{"compound": "cubic Ba4Te3Se", "space_group": "Im-3m", "method": "DFT-PBEsol", "formation energy [eV/atom]": -1.71}
{"compound": "orthorhombic La3Co", "space_group": "Pnma", "method": "SevenNet-0 (machine-learned potential)", "formation energy [eV/atom]": -0.14}
{"compound": "monoclinic HfZrTaTe6", "space_group": "Cm", "method": "HSE06+D3(BJ)", "formation energy [eV/atom]": -0.80}
{"compound": "Co3NiB4", "space_group": "Cm", "method": "DFT (r2SCAN)", "formation energy [eV/atom]": -0.28}
{"compound": "TiMnRhGe", "space_group": "F-43m", "method": "rev-vdW-DF2", "remark": "doubtful: it includes the strain energy of another functional's geometry", "formation energy [eV/atom]": -0.59}
{"compound": "tetragonal YbRu2Si2", "space_group": "I4/mmm", "method": "PET-OMat-S (machine-learned potential)", "formation energy [eV/atom]": -0.87}
{"compound": "monoclinic Zr8CN2", "space_group": "C2/m", "method": "PET-OMAD-S (machine-learned potential)", "formation energy [eV/atom]": -0.89}
{"compound": "tetragonal Rh3Cu4", "space_group": "I4/mmm", "method": "hybrid DFT (HSE06)", "formation energy [eV/atom]": 0.04}
{"compound": "Cd2SnO4", "space_group": "Pbam", "method": "MACE-MPA-0+D3(BJ) (machine-learned potential)", "formation energy [eV/atom]": -1.56}
{"compound": "rhombohedral Cs2BrClF12", "space_group": "R-3", "method": "r2SCAN+rVV10", "remark": "doubtful: it includes the strain energy of another functional's geometry", "formation energy [eV/atom]": -1.51}
{"compound": "orthorhombic Ca2Pd2Cu", "space_group": "Immm", "method": "mBEEF", "remark": "doubtful: it includes the strain energy of another functional's geometry", "formation energy [eV/atom]": -0.62}
{"compound": "BaScAuS3", "space_group": "P21/m", "method": "N12", "remark": "doubtful: it includes the strain energy of another functional's geometry", "formation energy [eV/atom]": -1.36}
{"compound": "orthorhombic Sc3ZnN", "space_group": "Imma", "method": "DFT-PBEsol", "formation energy [eV/atom]": -1.06}
{"compound": "monoclinic VNbO4", "space_group": "C2/c", "method": "hybrid DFT (HSE06)", "formation energy [eV/atom]": -2.70}
{"compound": "ScPd2In2", "space_group": "P-3m1", "method": "PET-OMAD-S (machine-learned potential)", "formation energy [eV/atom]": -0.69}
{"compound": "tetragonal Ag4Cu3", "space_group": "I4mm", "method": "DFT (r2SCAN)", "formation energy [eV/atom]": 0.08}